Simulation summary

According to the RPA on the rivals' mixture (on r2SCAN's orbitals), Rb3Sc3Po2Se4 (C2/m) has a ΔE_RPA relative to the competing phase mixture of 32 meV per atom.
According to r2SCAN+rVV10, the (112) surface of AgMgGaSe3 (Cm) has a specific surface energy of 0.51 J/m².